| Crystal | Space group | Functional | Result |
|---|---|---|---|
| Sr6Fe5O15 | P1 | r2SCAN+U | mean atoms-in-molecules (AIM) charge on Sr 1.63 e; mean atoms-in-molecules (AIM) charge on Fe 1.85 e; mean atoms-in-molecules (AIM) charge on O -1.27 e |
| MgZn5 | P6/mmm | r²SCAN | mean atoms-in-molecules (AIM) charge on Mg 1.58 e; mean atoms-in-molecules (AIM) charge on Zn -0.32 e |
| CuCdCr4Se8 | F-43m | r²SCAN | mean atoms-in-molecules (AIM) charge on Cu 0.51 e; mean atoms-in-molecules (AIM) charge on Cd 0.80 e; mean atoms-in-molecules (AIM) charge on Cr 1.26 e; mean atoms-in-molecules (AIM) charge on Se -0.79 e |
| Sr7CaMn5Ti3O24 | Cm | r2SCAN+U | mean atoms-in-molecules (AIM) charge on Sr 1.62 e; mean atoms-in-molecules (AIM) charge on Ca 1.64 e; mean atoms-in-molecules (AIM) charge on Mn 2.02 e; mean atoms-in-molecules (AIM) charge on Ti 2.37 e; mean atoms-in-molecules (AIM) charge on O -1.26 e |
| LiWPt6 | P4/mmm | r²SCAN | mean atoms-in-molecules (AIM) charge on Li 0.87 e; mean atoms-in-molecules (AIM) charge on W 1.48 e; mean atoms-in-molecules (AIM) charge on Pt -0.39 e |
| La3Ta2N5Se2 | I4/mmm | r²SCAN | mean atoms-in-molecules (AIM) charge on La 1.93 e; mean atoms-in-molecules (AIM) charge on Ta 2.57 e; mean atoms-in-molecules (AIM) charge on N -1.70 e; mean atoms-in-molecules (AIM) charge on Se -1.22 e |
| Mo2Ir3B5 | Imm2 | r²SCAN | mean atoms-in-molecules (AIM) charge on Mo 1.12 e; mean atoms-in-molecules (AIM) charge on Ir -0.48 e; mean atoms-in-molecules (AIM) charge on B -0.16 e |
| Mn2Ni3Pt2 | C2/m | r²SCAN | mean atoms-in-molecules (AIM) charge on Mn 0.85 e; mean atoms-in-molecules (AIM) charge on Ni 0.05 e; mean atoms-in-molecules (AIM) charge on Pt -0.93 e |
| GaTi2S4 | Fd-3m | r²SCAN | mean atoms-in-molecules (AIM) charge on Ga 1.29 e; mean atoms-in-molecules (AIM) charge on Ti 1.64 e; mean atoms-in-molecules (AIM) charge on S -1.14 e |
| AgBi2 | C2/m | r2SCAN+rVV10 | mean atoms-in-molecules (AIM) charge on Ag -0.08 e; mean atoms-in-molecules (AIM) charge on Bi 0.04 e |
| Rh2AuSn4 | R-3m | r²SCAN | mean atoms-in-molecules (AIM) charge on Rh -0.86 e; mean atoms-in-molecules (AIM) charge on Au -0.70 e; mean atoms-in-molecules (AIM) charge on Sn 0.61 e |
| Au4GaSn | Cmc21 | r²SCAN | mean atoms-in-molecules (AIM) charge on Au -0.39 e; mean atoms-in-molecules (AIM) charge on Ga 0.79 e; mean atoms-in-molecules (AIM) charge on Sn 0.77 e |